Computed values

Formula	Functional	Remark	Energy penalty for substitutional occupancy by W relative to its most stable state there [eV]	Energy difference between the W interstitial or interstitialcy and the most stable state of W there [eV]
W diffusion along the Σ5 (210)[001] symmetric tilt grain boundary in bcc Mo	r2SCAN	this method missed its lab check	0.00	2.14